Calculated properties

Task: estimate the DD-r2SCAN result for S on Si's site next to Zn on Si's site in diamond cubic Si [Fd-3m] (net spin 1 μB at charge +1 and 0 μB at charge 0) (remark: such values missed their lab check).
Answer: effective phonon energy (charge +1, along the +1/0 configuration coordinate) 23 meV, relaxation energy (charge 0, from the geometry of charge +1) 0.12 eV, Huang Rhys factor (charge 0, from the geometry of charge +1) 4.4, effective phonon energy (charge 0, along the +1/0 configuration coordinate) 27 meV and emission width at 0 K (electron capture at charge +1) 0.14 eV

Q: What does DD-r2SCAN give for Ti_Zr in monoclinic ZrO2 (spin state with total moment 1 μB for defect charge +1 and 0 μB for defect charge 0) (remark: the same atoms are lower as another defect; such values missed their lab check)?
A: The effective phonon energy (charge +1, along the +1/0 configuration coordinate) is 36 meV, the relaxation energy (charge 0, from the geometry of charge +1) is 1.39 eV, the Huang Rhys factor (charge 0, from the geometry of charge +1) is 33, the effective phonon energy (charge 0, along the +1/0 configuration coordinate) is 38 meV and the emission width at 0 K (electron capture at charge +1) is 0.59 eV.

Q: What does HISS give for the In_Ga-Fe_Ga complex in alpha-GaN (spin state with total moment 4 μB for defect charge +1 and 5 μB for defect charge 0) (remark: such values missed their lab check)?
A: The effective phonon energy (charge +1, along the +1/0 configuration coordinate) is 42 meV, the relaxation energy (charge 0, from the geometry of charge +1) is 0.48 eV, the Huang Rhys factor (charge 0, from the geometry of charge +1) is 8.5, the effective phonon energy (charge 0, along the +1/0 configuration coordinate) is 49 meV and the emission width at 0 K (electron capture at charge +1) is 0.42 eV.

Q: What does HISS give for Cu_Zn in sphalerite ZnTe (spin state with total moment 1 μB for defect charge 0 and 0 μB for defect charge -1) (remark: such values missed their lab check)?
A: The effective phonon energy (charge 0, along the 0/-1 configuration coordinate) is 10 meV, the relaxation energy (charge -1, from the geometry of charge 0) is 0.11 eV, the Huang Rhys factor (charge -1, from the geometry of charge 0) is 7.3, the effective phonon energy (charge -1, along the 0/-1 configuration coordinate) is 12 meV and the emission width at 0 K (electron capture at charge 0) is 0.10 eV.

Q: What does DFT-r2SCAN give for the v_N-C_N complex in beta-Si3N4 (first N site 3-coordinate by Si, mean 1.73 Å, second N site 3-coordinate by Si, mean 1.74 Å, spin-only moments 1 μB (charge +1) and 0 μB (charge 0), charge +1 in a higher-lying local minimum) (remark: one charge is never the lowest (negative U); such values missed their lab check)?
A: The effective phonon energy (charge +1, along the +1/0 configuration coordinate) is 27 meV, the relaxation energy (charge 0, from the geometry of charge +1) is 0.90 eV, the Huang Rhys factor (charge 0, from the geometry of charge +1) is 30, the effective phonon energy (charge 0, along the +1/0 configuration coordinate) is 24 meV and the emission width at 0 K (electron capture at charge +1) is 0.46 eV.

Q: What does HISS give for the H_i-N_O complex in β-Ga2O3 (O site, CN = 3 (Ga), d_avg = 1.87 Å, M = 1 μB (q = +1), 0 μB (q = 0), metastable at q = +1) (remark: one charge is never the lowest (negative U); such values missed their lab check)?
A: The effective phonon energy (charge +1, along the +1/0 configuration coordinate) is 30 meV, the relaxation energy (charge 0, from the geometry of charge +1) is 2.03 eV, the Huang Rhys factor (charge 0, from the geometry of charge +1) is 46, the effective phonon energy (charge 0, along the +1/0 configuration coordinate) is 41 meV and the emission width at 0 K (electron capture at charge +1) is 0.62 eV.

Task: estimate the HISS result for Rh_Ga in CuAu-I ordered In0.5Ga0.5As (spin state with total moment 1 μB for defect charge +1 and 2 μB for defect charge 0) (remark: the spin is unsure; such values missed their lab check).
Answer: effective phonon energy (charge +1, along the +1/0 configuration coordinate) 13 meV, relaxation energy (charge 0, from the geometry of charge +1) 0.18 eV, Huang Rhys factor (charge 0, from the geometry of charge +1) 12, effective phonon energy (charge 0, along the +1/0 configuration coordinate) 14 meV and emission width at 0 K (electron capture at charge +1) 0.12 eV

Q: What does DFT-r2SCAN give for O_i in B4 ZnO (spin state with total moment 1 μB for defect charge +1 and 0 μB for defect charge 0) (remark: one charge would lose its carrier to a band; such values missed their lab check)?
A: The effective phonon energy (charge +1, along the +1/0 configuration coordinate) is 18 meV, the relaxation energy (charge 0, from the geometry of charge +1) is 0.79 eV, the Huang Rhys factor (charge 0, from the geometry of charge +1) is 22, the effective phonon energy (charge 0, along the +1/0 configuration coordinate) is 31 meV and the emission width at 0 K (electron capture at charge +1) is 0.48 eV.

Task: estimate the DFT-HSE06 result for the Al_Hf-Al_Hf complex in monoclinic HfO2 (spin state with total moment 2 μB for defect charge +2 and 1 μB for defect charge +1) (remark: the same atoms are lower as another defect; such values missed their lab check).
Answer: effective phonon energy (charge +2, along the +2/+1 configuration coordinate) 30 meV, relaxation energy (charge +1, from the geometry of charge +2) 1.45 eV, Huang Rhys factor (charge +1, from the geometry of charge +2) 41, effective phonon energy (charge +1, along the +2/+1 configuration coordinate) 31 meV and emission width at 0 K (electron capture at charge +2) 0.54 eV

Task: estimate the DD-r2SCAN result for Sr_La in rhombohedral perovskite LaAlO3 (spin state with total moment 2 μB for defect charge +1 and 1 μB for defect charge 0) (remark: such values missed their lab check).
Answer: effective phonon energy (charge +1, along the +1/0 configuration coordinate) 27 meV, relaxation energy (charge 0, from the geometry of charge +1) 1.14 eV, Huang Rhys factor (charge 0, from the geometry of charge +1) 30, effective phonon energy (charge 0, along the +1/0 configuration coordinate) 32 meV and emission width at 0 K (electron capture at charge +1) 0.55 eV

Q: What does DFT-r2SCAN give for Y on Al's site in wurtzite AlN [P63mc] (net spin 1 μB at charge +1 and 0 μB at charge 0) (remark: one charge would lose its carrier to a band; such values missed their lab check)?
A: The effective phonon energy (charge +1, along the +1/0 configuration coordinate) is 27 meV, the relaxation energy (charge 0, from the geometry of charge +1) is 0.55 eV, the Huang Rhys factor (charge 0, from the geometry of charge +1) is 12, the effective phonon energy (charge 0, along the +1/0 configuration coordinate) is 35 meV and the emission width at 0 K (electron capture at charge +1) is 0.46 eV.

Task: estimate the DD-r2SCAN result for O_i in hexagonal La2O3 (total magnetic moment 0 μB for q = +2 and 1 μB for q = +1, metastable configuration at q = +1) (remark: one charge is never the lowest (negative U); one vibration describes it poorly; such values missed their lab check).
Answer: effective phonon energy (charge +2, along the +2/+1 configuration coordinate) 66 meV and effective phonon energy (charge +1, along the +2/+1 configuration coordinate) 21 meV

Task: estimate the DD-r2SCAN result for Y_Ti in anatase TiO2 [I41/amd] (spin state with total moment 1 μB for defect charge 0 and 0 μB for defect charge -1) (remark: the same atoms are lower as another defect; such values missed their lab check).
Answer: effective phonon energy (charge 0, along the 0/-1 configuration coordinate) 35 meV, relaxation energy (charge -1, from the geometry of charge 0) 1.57 eV, Huang Rhys factor (charge -1, from the geometry of charge 0) 37, effective phonon energy (charge -1, along the 0/-1 configuration coordinate) 39 meV and emission width at 0 K (electron capture at charge 0) 0.60 eV

Task: estimate the DFT-HSE06 result for B_Si in sinoite (Si2N2O) (spin state with total moment 2 μB for defect charge +1 and 1 μB for defect charge 0) (remark: such values missed their lab check).
Answer: effective phonon energy (charge +1, along the +1/0 configuration coordinate) 64 meV, relaxation energy (charge 0, from the geometry of charge +1) 0.91 eV, Huang Rhys factor (charge 0, from the geometry of charge +1) 11 and effective phonon energy (charge 0, along the +1/0 configuration coordinate) 74 meV

Task: estimate the HISS result for Cl_As in zinc-blende GaAs [F-43m] (spin state with total moment 1 μB for defect charge +1 and 0 μB for defect charge 0) (remark: one charge is never the lowest (negative U); one vibration describes it poorly; such values missed their lab check).
Answer: effective phonon energy (charge +1, along the +1/0 configuration coordinate) 12 meV, Huang Rhys factor (charge 0, from the geometry of charge +1) 41 and effective phonon energy (charge 0, along the +1/0 configuration coordinate) 17 meV

Q: What does DFT-r2SCAN give for Mg_Ge in hexagonal GeO2 (total magnetic moment 4 μB for q = +2 and 3 μB for q = +1, metastable configuration at q = +1) (remark: it has rearranged away from the named sites; the same atoms are lower as another defect; the spin is unsure; one charge would lose its carrier to a band; one vibration describes it poorly; such values missed their lab check)?
A: The effective phonon energy (charge +2, along the +2/+1 configuration coordinate) is 28 meV, the Huang Rhys factor (charge +1, from the geometry of charge +2) is 30, the effective phonon energy (charge +1, along the +2/+1 configuration coordinate) is 32 meV and the emission width at 0 K (electron capture at charge +2) is 0.40 eV.

Q: What does DFT-r2SCAN give for C_O in MgO [Fm-3m] (spin state with total moment 1 μB for defect charge +5 and 0 μB for defect charge +4) (remark: it has rearranged away from the named sites; one charge is never the lowest (negative U); an unsure charge correction; one charge would lose its carrier to a band; such values missed their lab check)?
A: The effective phonon energy (charge +5, along the +5/+4 configuration coordinate) is 74 meV, the relaxation energy (charge +4, from the geometry of charge +5) is 1.70 eV, the Huang Rhys factor (charge +4, from the geometry of charge +5) is 21, the effective phonon energy (charge +4, along the +5/+4 configuration coordinate) is 79 meV and the emission width at 0 K (electron capture at charge +5) is 0.86 eV.

Q: What does DD-r2SCAN give for v_Zn in cubic ZnS (spin state with total moment 1 μB for defect charge +1 and 0 μB for defect charge 0) (remark: such values missed their lab check)?
A: The effective phonon energy (charge +1, along the +1/0 configuration coordinate) is 16 meV, the relaxation energy (charge 0, from the geometry of charge +1) is 0.51 eV, the Huang Rhys factor (charge 0, from the geometry of charge +1) is 27, the effective phonon energy (charge 0, along the +1/0 configuration coordinate) is 17 meV and the emission width at 0 K (electron capture at charge +1) is 0.26 eV.

Q: What does DFT-HSE06 give for Al_Hf in ordered Hf0.5Zr0.5O2 [Pc] (spin state with total moment 2 μB for defect charge +1 and 1 μB for defect charge 0) (remark: the same atoms are lower as another defect; such values missed their lab check)?
A: The effective phonon energy (charge +1, along the +1/0 configuration coordinate) is 26 meV, the relaxation energy (charge 0, from the geometry of charge +1) is 1.54 eV, the Huang Rhys factor (charge 0, from the geometry of charge +1) is 42, the effective phonon energy (charge 0, along the +1/0 configuration coordinate) is 33 meV and the emission width at 0 K (electron capture at charge +1) is 0.49 eV.